DFT results

Within r2SCAN-D4/SMD//B3LYP-D4, the aqueous cleavage of the Ge-Ge bond of GeH(GeH3)2-GeH3 (a cluster model of germanium) by water (3 further explicit waters, in pure water, direct path with no adduct) (remark: this method missed its lab check; rough, as its top isn't a saddle; ωB97M-V's barriers for Ge and SiGe are far above those from measured etch rates) is found to have a Gibbs energy of activation at 25 °C taken as the largest increase from the reactants or any preceding minimum of 175.7 kJ/mol and a lg(k/s⁻¹) per bond from Eyring theory in pure H2O at 25 °C of -18.0. Within RPBE//rev-vdW-DF2, the reaction Al(acac)Cl* → Al(acac)* + Cl* on Al/Rh-terminated RhAl(110) (acac: acetylacetonate) (remark: this method puts whole depositions too far uphill) is found to have a ΔE of reaction with adsorbates at infinite separation of -0.68 eV. The reaction O-H* + TiCl4 → O-TiCl3* + HCl on amorphous Al2O3 with 7.2 OH per nm² (1.11 nm² cell, gas at 10 Pa) was studied in transition-state theory on ωB97M-V//r2SCAN+rVV10 (remark: r2SCAN+rVV10 missed its lab check on sticking probabilities; one patch of a glass that a learned potential made; other bonds change too; the slab has a lower form; with estimated vibrations), where its log10 of the net rate per site in s⁻¹ at 150 °C, ignoring competing reactions equals 4.2, its log10 of the net rate per site in s⁻¹ at 250 °C, ignoring competing reactions equals 4.2, its log10 of the net rate per site in s⁻¹ at 350 °C, ignoring competing reactions equals 4.2 and its log10 of the net rate per site in s⁻¹ at 450 °C, ignoring competing reactions equals 4.1. Within r2SCAN (VASP), Cd substituting for In at the (111) coherent twin boundary in cubic indium(III) phosphide [F-43m] (rotational twin, defect charge q = -1) is found to have a QTAIM charge of Cd in the site adjacent to the fault plane of 0.6 e, a d<sub>min</sub>(Cd–P) at the site closest to the fault plane of 2.565 Å, an off-center displacement of Cd at the site closest to the fault plane of 0.00 Å, a Bader charge of Cd far from the fault of 0.6 e, a shortest Cd–P bond length far from the fault of 2.562 Å and a distance of the Cd atom from its ideal site in the bulk-like region far from the fault of 0.00 Å. Within r2SCAN on r2SCAN+rVV10 geometries, the reaction Si-CH3 + HF → Si-F + CH4 of one molecule with one Si-CH3 bond in OSG network (SiCOH) of composition Si<sub>30</sub>C<sub>10</sub>O<sub>55</sub>H<sub>30</sub> with a third as many CH3 groups as silicon atoms (averaged over 3 representative bonds) (remark: the same calculation in r2SCAN+rVV10 missed its lab check on reaction energies; the glass is a bond-switching model) is found to have a reaction energy ΔE (from the isolated molecule and bare glass, byproduct released as gas, negative if favorable) of -1.62 eV. Within r2SCAN+rVV10, Si(111):H with one H on every top-layer Si atom, plus 10.4 adsorbed H per nm² (1.15 nm^2 surface supercell) (remark: a rebuilt layer, which a real surface needn't reach; from a provisional projection) is found to have a mean ICOHP of the intact Si–Si back bonds before modification, for surface Si bonded to 1 H of the added atoms of -5.54 eV and an average back-bond ICOHP to Si after surface modification (unbroken bonds, surface Si with 1 added H) of -5.59 eV. Within r2SCAN+rVV10, the reaction [C2H3O2]* + Mo(cht)(CO)3 → [C2H3O2]Mo(cht)(CO)2* + CO (Mo(cht)(CO)3 = tricarbonyl(cycloheptatriene)molybdenum) at a full inhibitor layer of acetic acid (bound by AcOH → C2H3O2* + ½ H2; 7.4 per nm²) on bare W(110) (1.48 nm² cell) (remark: an unconfirmed saddle) is found to have a transition-state Bader charge of the reacting O atom of -1.26 e, a transition-state Bader charge of the reacting Mo atom of 1.40 e and a transition-state Bader charge of the reacting C atom of 1.07 e. beta-Ga<sub>2</sub>O<sub>3</sub> (C2/m) containing 1.6×10²¹ niobium atoms per cubic centimeter in place of 4.17% of its gallium atoms (periodic supercell, dopant charge state q = 0, site next to 6 O, undoped r2SCAN cell parameters, site point group m, SOC not included) was studied in r2SCAN (remark: the same calculation in HSE06 missed its lab check; dopant states pin the Fermi level, so the carrier count is an estimate), where its Fermi level position above the VBM equals 3.874 eV, its increase in the optical absorption threshold energy equals 0.914 eV, its optical (conductivity) effective mass of electrons equals 0.398 mₑ and its bare free-carrier plasmon energy equals 1.39 eV. Within RPBE on r2SCAN+rVV10 geometries, Au adatom on free-standing single-layer 1H-MoS<sub>2</sub> containing three empty S columns about one ring (remark: the same calculation in r2SCAN+rVV10 missed its lab check) is found to have a binding energy at the most stable site, relative to the free atom (positive = bound) of 3.06 eV, a penetration transition-state energy vs. free atom of -1.12 eV, a ΔE<sub>min</sub> (ref. adatom on pristine sheet) of -2.73 eV and an energy at the top of the pass-through path measured from the adatom state on the pristine monolayer of -0.79 eV. Within B2GP-PLYP-D3(BJ)//ωB97X-D3(BJ), gaseous TiCpF2⁻ (triplet, anion of: (cyclopentadienyl)difluorotitanium) (remark: the singlet is spin-contaminated, so the true gap may differ much; a ground state's spin is unsure) is found to have a singlet–triplet electronic energy gap (E<sub>S</sub> − E<sub>T</sub>) of 0.14 eV. Si–Si bond rupture in aqueous medium with HF as the etching species (silicon represented by the cluster Si(SiH<sub>3</sub>)<sub>3</sub>–SiH<sub>3</sub>) (3 additional explicit waters, etchant concentration 1 mol/L, direct mechanism with no adduct formation, alternative to the lowest-energy path located) was studied in PBE0-D3(BJ)/SMD//B3LYP-D4 (remark: this method missed its lab check), where its Gibbs energy of activation at 25 °C taken as the largest increase from the reactants or any preceding minimum equals 154.1 kJ/mol. Within HSE06, wurtzite ZnO with Na on 8.33% of the cation sites and Ga on 8.33% of the cation sites (stress-free, one quasi-random Zn40Na4Ga4O48 cell) (remark: not checked against measurements) is found to have an electromechanical coupling coefficient k_t² of 7.8 %. Within transition-state theory on r2SCAN+rVV10, the reaction N-H* + SiH3(nBu) → N-SiH2(nBu)* + H2 (SiH3(nBu) = butylsilane) on a-Si<sub>3</sub>N<sub>4</sub> with 4.3 NH<sub>2</sub>/nm² and 4.3 NH/nm² (lateral cell area 1.16 nm², under 10 Pa of gas) (remark: this method missed its lab check on sticking probabilities; its edge-sharing tetrahedra may be unusually reactive; one patch of a glass that a learned potential made; the slab has a lower form) is found to have an activation energy of the reaction from the adsorbed state, from the local Arrhenius slope at 250 °C of 1.39 eV, a log10 of the forward prefactor in s⁻¹ at 250 °C, with the adsorbed state as the initial state of 11.6, a decadic logarithm of the rate coefficient in s⁻¹ for reaction out of the adsorbed state at 250 °C of -1.8, a common logarithm of the rate coefficient for the reverse process (per second) at 250 °C of -7.1 and a log10 of the reaction probability per surface collision at 250 °C of -13.9. Within PBE0-D3(BJ), the gas-phase reaction ReCp(C2H4)(CO)2 → ReCp(C2H4)(CO) + CO is found to have a r(Re-C), leaving ligand, reactant geometry of 1.894 Å, a sum of Wiberg-Mayer bond orders to the leaving ligand of 1.19, a relaxed bond force constant k<sub>relaxed</sub> for the bond that dissociates of 406 N/m, a q<sub>Bader</sub>(leaving ligand) in the reactant of -0.34 e and an electronic dissociation energy to unrelaxed fragments of 339 kJ/mol. W4 cluster on Rh(111) (lowest total energy among the structures sampled, no cluster-surface reaction) was studied in RPBE (remark: the same calculation in r2SCAN+rVV10 missed its lab check), where its average adatom–adatom binding energy per atom of the cluster, isolated-adatom reference (positive = attractive) equals 0.28 eV, its binding energy of one atom to the rest of the adsorbed cluster, relative to an isolated adatom (positive if bound) equals 0.45 eV, its formation energy per atom relative to the bulk metal equals 1.47 eV, its binding energy per atom relative to free atoms (positive = bound) equals 6.19 eV and its energy to split into supported clusters of 2 and 2 atoms equals 1.64 eV. Within HSE06 at r2SCAN's lattice, a zirconium dopant on a hafnium site complexed with a silicon dopant on a hafnium site (Zr<sub>Hf</sub>–Si<sub>Hf</sub>) in ferroelectric orthorhombic hafnia (charge -2, C1 symmetry, atom: the defect's Si, with 3 O as neighbours) is found to have an Einstein wavenumber ν̃_E in the stiffest direction with the remaining atoms held fixed of 427 cm^-1.